{"compound": "GaAlSb2", "space_group": "P-4m2", "system": "substitutional B on the Sb site (B_Sb), alloy with an ordered atomic arrangement", "method": "DD-RSH-CAM", "distance from the B atom to its nearest neighbour, Ga (charge -2) [Å]": 2.12, "displacement of the B atom from the lattice site (charge -2) [Å]": 0.03}